When NaHg2IO6 (R-3) is calculated with r2SCAN, the occupation n_5d per Hg atom is 9.9, the occupied Hg 5d band centre relative to the VBM is -4.87 eV, the occupation n_5p per I atom is 1.4, the occupied I 5p band centre relative to the VBM is -6.25 eV, the occupation n_2p per O atom is 5.0 and the occupied O 2p band centre relative to the VBM is -2.51 eV.
We ran r2SCAN on TbNi2Sb2 (P4/nmm) and found that its ρ × λ (worst axis) is 27.8 ×10⁻¹⁶ Ω m².